{"formula": "monoclinic InBiO₄", "sg": "P2/c, #13", "case": "neutral In_Bi, 24-atom cell", "xc": "PBEsol+D3", "M_tot per cell [Bohr magnetons]": 2.001, "maximum site-projected spin moment [Bohr magnetons]": 0.631}
{"formula": "tetragonal La₂YPt₂", "sg": "P4/mbm, #127", "case": "neutral Y_Pt, 30-atom cell, from the pure elements", "xc": "HSE", "remark": "doubtful: it includes the strain energy of another functional's geometry", "formation enthalpy [eV]": 4.11}
{"formula": "trigonal B₃N₂As", "sg": "P3m1, #156", "case": "neutral V_As (site 1 of 2), 48-atom cell", "xc": "SOGGA", "average DOS within approximately ±0.4 eV of the Fermi level [states/eV per atom]": 0.090}
{"formula": "tetragonal Cs₂BaCdAs₂", "sg": "P4̄m2, #115", "xc": "r²SCAN", "unit cell dimension a [angstrom]": 5.191, "cell length c [angstrom]": 8.533, "crystallographic density Dx [g/cm³]": 4.805, "⟨dNN⟩ [angstrom]": 3.323, "average distance between Ba and its 4 nearest neighbours [angstrom]": 3.106}
{"formula": "Cu2InAlS4", "sg": "I-42m", "case": "(100) surface, 13.5 Å film", "xc": "r²SCAN", "electron affinity [eV]": 4.09}
{"formula": "LaY5Sb3As3", "sg": "Cm", "xc": "PET-OMAD-S (machine-learned potential)", "enthalpy of formation [eV atom⁻¹]": -1.34}
{"formula": "triclinic Sb₆S₂Se₄Te₃", "sg": "P1, #1", "xc": "evGW@r2SCAN", "calculated widest gap in the density of states around EF [eV]": 0.326, "calculated occupied-unoccupied gap [eV]": 0.326}
{"formula": "hexagonal Mg₃Ni₂PdGa₃", "sg": "P6̄, #174", "xc": "GGA-PBEsol", "enthalpy of formation [eV atom⁻¹]": -0.40}
{"formula": "RhCo₃Pt", "case": "(112̄0)-oriented film, about 8 Å thick, with Ir for the outermost Rh", "xc": "GGA-PBEsol", "⟨dNN⟩ [angstrom]": 2.400, "thickness d from the bottommost to the topmost atom [angstrom]": 6.790, "dNN between a substituted site and the rest of the film [angstrom]": 2.506}
{"formula": "monoclinic KCr₅Se₈", "sg": "C2/m, #12", "xc": "r²SCAN", "maximum site-projected spin moment [Bohr magnetons]": 3.069}
{"formula": "hexagonal Y₄As₃Te", "sg": "P6₃/mmc, #194", "case": "Se_Te, 1 in 6", "xc": "PET-OMAD-S (machine-learned potential)", "substitutional energy [eV]": -0.56}
{"formula": "NbCrN", "sg": "P4/nmm", "case": "Co substituting for Cr, 1 in 8", "xc": "PET-OMat-S (machine-learned potential)", "substitutional energy [eV]": 0.67}
{"formula": "Mg4YPt5", "sg": "P4/mmm", "case": "(101) surface, 9.8 Å film", "xc": "HSE", "calculated band gap [eV]": 0.00}
{"formula": "monoclinic In₅GaP₃As₃", "sg": "Cm, #8", "case": "neutral Ga_P (site 1 of 3), 36-atom cell, from the pure elements", "xc": "HSE", "remark": "doubtful: it includes the strain energy of another functional's geometry", "formation enthalpy [eV]": 2.71}
{"formula": "orthorhombic Ti₃Nb₂VN₆", "sg": "Pmm2, #25", "case": "Bi_Nb (site 1 of 2), 1 in 8", "xc": "r²SCAN", "average DOS within approximately ±0.4 eV of the Fermi level [states/eV per atom]": 0.442}
{"formula": "Mn3FeAl4", "sg": "P4/mmm", "xc": "GGA-PBEsol", "average DOS within approximately ±0.4 eV of the Fermi level [states/eV per atom]": 0.870, "spin polarisation near the Fermi level [%]": -42.33, "maximum site-projected spin moment [Bohr magnetons]": 2.037}
{"formula": "tetragonal MgWPt₂", "sg": "P4/mmm, #123", "case": "neutral V_Pt, 32-atom cell, from the pure elements", "xc": "rVV10", "remark": "doubtful: it includes the strain energy of another functional's geometry", "formation enthalpy [eV]": 2.45}
{"formula": "monoclinic WPO₄F", "sg": "C2/c, #15", "xc": "PET-OMat-S (machine-learned potential)", "cell volume per atom [A^3/atom]": 14.3}
{"formula": "orthorhombic Co₂NiAl₃", "sg": "Cmmm, #65", "xc": "PET-OMat-S (machine-learned potential)", "compression modulus [GPa]": 166}
{"formula": "CaNi2Cu4", "sg": "I4/mmm", "case": "Au substituting for Ni, 1 in 8", "xc": "SevenNet-0 (machine-learned potential)", "substitutional energy [eV]": -0.34}
{"formula": "tetragonal MnCo₅Ga₂", "sg": "I4/mmm, #139", "case": "(1 0 0) surface plane, 4.0 Å film", "xc": "HISS", "magnetic moment [μB per atom]": 1.71}
{"formula": "orthorhombic ScInTiZnN", "sg": "Pmmm, #47", "xc": "GGA-PBEsol", "cell volume per atom [A^3/atom]": 16.1}
{"formula": "orthorhombic Pb₂SnS₃", "sg": "Pmmn, #59", "xc": "HSE", "unit cell dimension a [angstrom]": 4.186, "b lattice parameter [angstrom]": 12.55, "cell length c [angstrom]": 6.138, "crystallographic density Dx [g/cm³]": 6.483, "⟨dNN⟩ [angstrom]": 2.709, "shortest interatomic distance d_min [angstrom]": 2.576}
{"formula": "monoclinic HfSe₃", "sg": "P2₁/m, #11", "case": "nanosheet, 1 layer", "xc": "rVV10", "electron affinity [eV]": 5.09}
{"formula": "tetragonal Fe₂PtPdNi₂", "sg": "P4/mmm, #123", "case": "(1 1 0) surface plane, 5.6 Å film", "xc": "HISS", "WF [eV]": 4.47}
{"formula": "orthorhombic HfSnGe₂O₈", "sg": "Imm2, #44", "case": "(1 0 0) surface plane, 9.8 Å film", "xc": "SG4", "remark": "doubtful: it includes the strain energy of another functional's geometry", "γ_surf [J m⁻²]": 0.94}
{"formula": "Sc3Ru2Ga", "sg": "P4/mmm", "xc": "HSE", "cell volume per atom [A^3/atom]": 17.1}
{"formula": "triclinic Pb₆STe₅", "sg": "P1̄, #2", "case": "Na_Pb (next to 1 S and 5 Te), 1 in 12", "xc": "HSE", "calculated widest gap in the density of states around EF [eV]": 1.070, "calculated occupied-unoccupied gap [eV]": 0.000}
{"formula": "triclinic Y₆As₂PS₃", "sg": "P1̄, #2", "case": "C_S (site 2 of 2), 1 in 9", "xc": "r²SCAN", "average DOS within approximately ±0.4 eV of the Fermi level [states/eV per atom]": 0.260}
{"formula": "monoclinic Sn₂PtS₆", "sg": "C2/m, #12", "xc": "rev-vdW-DF2", "CBM effective mass [m₀]": 0.44}
{"formula": "tetragonal BaAgCuSb₂", "sg": "P4/nmm, #129", "xc": "HSE", "calculated band gap [eV]": 0.00}
{"formula": "monoclinic CoAlSi", "sg": "P2₁/m, #11", "case": "neutral Si_Co, 36-atom cell, from the pure elements", "xc": "r2SCAN+rVV10", "remark": "doubtful: it includes the strain energy of another functional's geometry", "formation enthalpy [eV]": 2.12}